Ga3As2Sb in P3m1 was studied in PBEsol, where its V/N equals 24.9 Å^3/atom.